When CrF<sub>3</sub> (R-3c) is calculated with r2SCAN+U, the volume is 11.6 Å³ per atom. We ran r²SCAN on TiPdGe (P-62m) and found that its density is 8.08 g/cm³, its energy above competing phases is 30 meV/atom, its cohesive energy is 4.93 eV/atom and its states at Fermi level is 0.36 per eV per atom. When BaAl2O4 (P63) is measured, the formation enthalpy is -557.88 kcal/mol, or -3.456 eV/atom (298 K). When paraelectric BaAl<sub>2</sub>O<sub>4</sub> is calculated with r²SCAN, the formation energy is -3.34 eV per atom. We ran r²SCAN on Fe<sub>8</sub>Co(301) surface (I4/mmm) and found that its surface energy is 2.58 J/m². We ran HSE06 on CrTi2O5 (C2/c) and found that its computed band gap is 0.63 eV. We ran r²SCAN on Ba3Sc2O5Te (P4/mmm) and found that its bulk modulus is 81 GPa. We ran HSE06 on BaTe<sub>2</sub>O<sub>6</sub> (Cmcm) and found that its computed least direct gap is 3.96 eV and its computed band gap with spin-orbit coupling is 3.38 eV. When bcc SF<sub>6</sub> (Im-3m) is calculated with r2SCAN+rVV10, the formation energy is -1.95 eV per atom. We ran HSE06 on P<sub>4</sub>ON<sub>6</sub> (Pnnm) and found that its magnetic moment is 0.00 μB per atom. We ran r²SCAN on BaNd2Mn2O7 (I4/mmm) and found that its shear modulus is 81 GPa and its Young's modulus is 208 GPa. When Co<sub>2</sub>FeAl(111) surface (Fm-3m) is calculated with r²SCAN, the surface energy is 2.98 J/m². When dimorphite (As<sub>4</sub>S<sub>3</sub>) (Pnma) is calculated with r2SCAN+rVV10, the shear modulus is 6 GPa and the Young's modulus is 16 GPa. When LaNiSi (I4<sub>1</sub>md) is calculated with the RPA on the bulk modulus (on r2SCAN's orbitals), the bulk modulus by the RPA is 101 GPa. We ran BEEF-vdW on MoFeP (Pnma) (remark: the magnetic order is undecided) and found that its largest atomic moment is 0.19 μB, its magnetisation is 0.00 T, its size of the spin polarisation at Fermi level is 0.00 % and its lead of parallel spins over the best other order is -1 meV per magnetic atom. We ran r2SCAN+DMFT at 300 K with a fixed double counting on Co<sub>21</sub>Sn<sub>2</sub>B<sub>6</sub> (Fm-3m) (double counting: fixed, bands: r2scan, kelvin: 300) and found that its magnetic ions' share of the states at the poorer edge of the gap by DMFT, taken as 0 if there is no gap or a wide band sets it is 0.00 %. We ran r²SCAN on Sm<sub>2</sub>Ru<sub>5</sub>Ga<sub>9</sub>(101) surface (I4/mmm) and found that its surface energy is 1.70 J/m². When LaPd<sub>2</sub>Ga<sub>2</sub> (P4/nmm) is calculated with r²SCAN, the density is 8.32 g/cm³, the energy above competing phases is -12 meV/atom, the cohesive energy is 4.43 eV/atom and the states at Fermi level is 0.65 per eV per atom. We ran HSE06 on Ca<sub>2</sub>MnF<sub>6</sub> (P-3m1) and found that its magnetic moment is 0.00 μB per atom. When Ti<sub>4</sub>As<sub>3</sub>(110) surface (I-43d) is calculated with r²SCAN, the work function is 3.25 eV. When Ba<sub>2</sub>TeF<sub>2</sub> (I4/mmm) is calculated with HSE06, the computed band gap is 3.17 eV. We ran a photovoltaic cell's simulation (drift-diffusion, with HSE06's gap and AMSET on r2SCAN's bands) on Li2Mo3S4 (P1) and found that its cell efficiency under the laser at 405 nm is 46.3 %, its fill factor under the laser at 405 nm is 88 %, its short-circuit current per watt under the laser at 405 nm is 327 mA/W and its open-circuit voltage under the laser at 405 nm is 1.61 V. We ran r²SCAN on MgAgSb (F-43m) and found that its bulk modulus is 66 GPa. We ran r²SCAN on Sc<sub>2</sub>Ni<sub>3</sub>P<sub>4</sub> (P-4m2) and found that its density is 5.18 g/cm³, its energy above competing phases is 11 meV/atom, its cohesive energy is 4.99 eV/atom and its states at Fermi level is 0.31 per eV per atom. We ran r²SCAN on LiBaP (P6<sub>3</sub>/mmc) and found that its shear modulus is 31 GPa and its Young's modulus is 75 GPa. We ran the RPA on formation and cohesion (on r2SCAN's orbitals) on Mn<sub>3</sub>Al<sub>4</sub>Si<sub>2</sub> (C2) (remark: from α-Mn) and found that its formation energy by the RPA is -0.195 eV per atom. When Y<sub>2</sub>MnCrO<sub>6</sub> (P2<sub>1</sub>/c) is calculated with r²SCAN, the bulk modulus is 194 GPa. When LaPdAu(131) surface (Cmcm) is calculated with r²SCAN, the work function is 3.24 eV. When KSbS<sub>2</sub> (C2/c) is calculated with r2SCAN+rVV10, the energy given off on taking up O2 is 4.74 eV per molecule and the mass that the first step takes up as O2 is 7.1 %. We ran r2SCAN+rVV10 on Mg<sub>2</sub>CdTe<sub>3</sub>(101) surface (Cc) and found that its surface energy is 0.44 J/m². When CoNi<sub>4</sub>Be (P4/mmm) is calculated with r²SCAN, the magnetic moment is 0.00 μB per atom. We ran r2SCAN+U+rVV10 on Cu<sub>2</sub>Zn<sub>3</sub>O<sub>2</sub>(AsO<sub>4</sub>)<sub>2</sub> (P-1) and found that its volume is 11.4 Å³ per atom. When PtThS<sub>2</sub> (P3m1) is calculated with rev-vdW-DF2, the density is 8.99 g/cm³ and the energy above competing phases is 283 meV/atom.